With ωB97M-V//ωB97X-D3(BJ), we obtain for dissociative electron capture by gaseous C2H3 to give CH2C + H⁻ (parent molecule: vinyl radical) (remark: not checked against measurements) a thermochemical threshold energy at 0 K of 2.48 eV. With CCSD(T)//ωB97X-D3(BJ), we obtain for the gas-phase DEA channel GeH(NH2)2 + e⁻ → GeH(NH2) + NH2⁻ (remark: not checked against measurements) a thermochemical threshold energy at 0 K of 1.10 eV. Calculations on the Cl-loss channel forming WCl2(OH)⁻ in DEA to gaseous WCl3(OH) with PBE0-D3(BJ)//ωB97X-D3(BJ) (remark: not checked against measurements; a ground state's spin is unsure) yield a thermochemical threshold energy at 0 K of 2.66 eV. With B2GP-PLYP-D3(BJ)//ωB97X-D3(BJ), we obtain for the B(SH)⁺ + SH⁻ channel in the electron-impact ion-pair dissociation of gas-phase B(SH)2 (remark: not checked against measurements) a thermochemical threshold energy at 0 K of 10.29 eV. Calculations on the gas-phase DEA channel La(OH)2 + e⁻ → La(OH) + OH⁻ with CCSD(T)//ωB97X-D3(BJ) (remark: not checked against measurements) yield a thermochemical threshold energy at 0 K of 3.30 eV. Calculations on dissociative electron capture by gaseous C3F6 to give CF2CFCF2 + F⁻ (parent molecule: hexafluoropropene) with CCSD(T)//ωB97X-D3(BJ) (remark: not checked against measurements) yield a thermochemical threshold energy at 0 K of 1.77 eV. With PBE0-D3(BJ)//ωB97X-D3(BJ), we obtain for the gas-phase ion-pair formation e⁻ + n-C4H10 → C2H5⁺ + C2H5⁻ + e⁻ (parent molecule: butane) (remark: not checked against measurements) a thermochemical threshold energy at 0 K of 12.11 eV. With B2GP-PLYP-D3(BJ)//ωB97X-D3(BJ), we obtain for the gas-phase dissociative electron attachment e⁻ + SnMeBr3 → SnMeBr2⁻ + Br (remark: not checked against measurements) a thermochemical threshold energy at 0 K of 0.01 eV. Calculations on the gas-phase dissociative ionization e⁻ + HfCpH2 → HfH2⁺ + Cp + 2 e⁻ with PBE0-D3(BJ)//ωB97X-D3(BJ) (remark: not checked against measurements) yield a thermochemical threshold energy at 0 K of 11.78 eV. With r2SCAN-D4//ωB97X-D3(BJ), we obtain for the electron-induced dipolar dissociation of gaseous SiCl2I2 into I⁻ and SiCl2I⁺ (remark: not checked against measurements) a thermochemical threshold energy at 0 K of 7.56 eV. With PBE0-D3(BJ)//ωB97X-D3(BJ), we obtain for the gas-phase dissociative ionization e⁻ + Co(MeCp)H → CoH + MeCp⁺ + 2 e⁻ (remark: not checked against measurements; a ground state's spin is unsure) a thermochemical threshold energy at 0 K of 11.08 eV. Calculations on the gas-phase dissociative electron attachment e⁻ + SnMe3(CF3) → SnMe3 + CF3⁻ with ωB97M-V//ωB97X-D3(BJ) (remark: not checked against measurements) yield a thermochemical threshold energy at 0 K of 1.29 eV. With CCSD(T)//ωB97X-D3(BJ), we obtain for dissociative ionization of gas-phase FeI2(CO) by electron impact to give FeI(CO)⁺ + I + 2e⁻ (remark: not checked against measurements; includes a large, rough spin-orbit shift) a thermochemical threshold energy at 0 K of 10.29 eV. Calculations on dissociative ionization of gas-phase CF3NF2 by electron impact to give NF2CF2⁺ + F + 2e⁻ (parent molecule: pentafluoromethylamine) with B2GP-PLYP-D3(BJ)//ωB97X-D3(BJ) (remark: this method's mean absolute error is over its lab check's limit) yield a thermochemical threshold energy at 0 K of 14.00 eV. Calculations on the gas-phase dissociative electron attachment e⁻ + ZnMe(OiPr) → Zn(OiPr) + CH3⁻ with B2GP-PLYP-D3(BJ)//ωB97X-D3(BJ) (remark: not checked against measurements) yield a thermochemical threshold energy at 0 K of 3.19 eV. Calculations on the gas-phase dissociative ionization e⁻ + SiH3(OtBu) → SiH2(OtBu) + H⁺ + 2 e⁻ with PBE0-D3(BJ)//ωB97X-D3(BJ) (remark: not checked against measurements) yield a thermochemical threshold energy at 0 K of 17.33 eV. With PBE0-D3(BJ)//ωB97X-D3(BJ), we obtain for the gas-phase dissociative electron attachment e⁻ + BO2 → BO + O⁻ (remark: not checked against measurements) a thermochemical threshold energy at 0 K of 4.30 eV. Calculations on the gas-phase dissociative electron attachment e⁻ + ZnMe(NSi2H6) → ZnMe⁻ + NSi2H6 with PBE0-D3(BJ)//ωB97X-D3(BJ) (remark: not checked against measurements) yield a thermochemical threshold energy at 0 K of 3.18 eV. With ωB97M-V//ωB97X-D3(BJ), we obtain for the O-loss channel forming HfH2⁻ in DEA to gaseous Hf(O)H2 (remark: not checked against measurements) a thermochemical threshold energy at 0 K of 7.26 eV. With CCSD(T)//ωB97X-D3(BJ), we obtain for the gas-phase dissociative ionization e⁻ + Te(tBu) → Te + tBu⁺ + 2 e⁻ (remark: not checked against measurements) a thermochemical threshold energy at 0 K of 8.80 eV. With B2GP-PLYP-D3(BJ)//ωB97X-D3(BJ), we obtain for the HfF3⁺ + OH⁻ channel in the electron-impact ion-pair dissociation of gas-phase HfF3(OH) (remark: not checked against measurements) a thermochemical threshold energy at 0 K of 12.12 eV. Calculations on the gas-phase ion-pair formation e⁻ + Mo(NtBu)Me → MoMe⁻ + NtBu⁺ (rearranged) + e⁻ with ωB97M-V//ωB97X-D3(BJ) (remark: not checked against measurements) yield a thermochemical threshold energy at 0 K of 9.54 eV. With PBE0-D3(BJ)//ωB97X-D3(BJ), we obtain for the gas-phase dissociative electron attachment e⁻ + Al(MeCp)Me2 → Al(MeCp)Me⁻ (rearranged) + CH3 (remark: not checked against measurements) a thermochemical threshold energy at 0 K of 2.25 eV. Calculations on the gas-phase ion-pair formation e⁻ + SnCl2(NMe2)2 → SnCl2(NMe2)⁻ + NMe2⁺ + e⁻ with B2GP-PLYP-D3(BJ)//ωB97X-D3(BJ) (remark: not checked against measurements; a ground state's spin is unsure; the ion is taken intact, though it has a lower isomer) yield a thermochemical threshold energy at 0 K of 7.86 eV.